First-principles data

Q: What does DFT-PBEsol give for L12 Ag3In (15 GPa) (remark: doubtful)?
A: The density of electronic states g(E) within roughly 0.2 eV on either side of the Fermi level is 0.261 states/eV per atom.